[DFT (r2SCAN)] amorphous oxide with a metal composition of In:Ga:Zn = 2:1:1, O atom (bonded to 2 In, 1 Ga and 1 Zn; 4.00 Å from the defect) at interstitial H (charge -1; as H on metal; nearest metals In at 1.7 Å, In at 2.1 Å, Zn at 2.5 Å, In at 3.2 Å and In at 3.4 Å) (remark: not checked against measurements; a learned potential made the glass; usually not the lowest form at this charge; includes a lasting rearrangement of the glass; without the cell's charged background, about 0.2 eV higher per unit of positive charge; with the core hole its sign may differ): initial-state chemical shift of the O 1s binding energy from its mean in the defect-free film = -0.11 eV, defect-induced initial-state shift in the O 1s binding energy of the same atom = 0.16 eV
[hybrid DFT (HSE06)] orthorhombic Si2ON2 (#36), Mo incorporated on the Si sublattice (Mo(Si)): highest stable defect charge state = 2 e, minimum stable charge q_min = -3 e
[HSE06 on r²SCAN geometries] amorphous InGaZnO4, Ga atom (neighbours O at 1.79, 1.85 and 1.90 Å; nearest metal Ga at 3.00 Å; 1.89 Å from the defect) with the most spin in its sphere at an O vacancy (charge +1; the missing O was bonded to 1 In, 1 Ga and 2 Zn; nearest metals Ga at 1.9 Å, Zn at 2.2 Å, Zn at 2.3 Å, In at 2.4 Å and Zn at 3.3 Å) (remark: a learned potential made the glass; it may ionize in a larger cell; this form is never the stable one in HSE06): integrated s spin density within the atom's PAW sphere = 0.088 electrons, α minus β p-electron population in the atom's PAW sphere = 0.102 electrons, l = 2 spin population in the atom's PAW augmentation sphere = 0.011 electrons
[hybrid DFT (HSE06)] Hf6CoBi2 (P-62m), r2SCAN structure: product of bulk resistivity and electron mean free path for current along a, with constant mean free path = 76.6 ×10⁻¹⁶ Ω m², ρ₀λ product along c (constant mean free path approximation) = 7.40 ×10⁻¹⁶ Ω m², ρλ (constant λ, from direction-averaged σ) = 18.6 ×10⁻¹⁶ Ω m²
[a collision-limit estimate on r²SCAN-D4//PBE0-D3(BJ)] gas-phase reaction [ZnH(NMe2)]2 → 2 ZnH(NMe2) (remark: not checked against measurements): upper-limit estimate of log10(k_∞ / s⁻¹) at T = 200 °C = 3.8, upper-limit estimate of log10(k_∞ / s⁻¹) at T = 300 °C = 6.4, upper-limit estimate of log10(k_∞ / s⁻¹) at T = 400 °C = 8.1
[RPBE-D3//r²SCAN+rVV10] Ni(PF3)4 adsorbed on the hydroxylated (0001) surface of α-Al2O3, with 15.3 bridging OH groups per nm², molecularly adsorbed at 0.73 per nm² (remark: not checked against measurements): adsorption energy, negative when adsorption is favourable = -0.68 eV
[ωB97M-V//ωB97X-D3(BJ)] gaseous RuOF3⁺, triplet, cation of: trifluorooxoruthenium (remark: the singlet is spin-contaminated, so the true gap is probably about twice this): ΔE_elec(singlet − triplet) = 0.25 eV
[ωB97X-V] product-side complex on the gas-phase ligand-exchange pathway from WCl5 + AlH3 to WHCl4 + AlH2Cl, spin multiplicity 2: total Hirshfeld charge of the reactant 1 fragment = -0.15 e, total spin population on the atoms of the first reactant = 0.98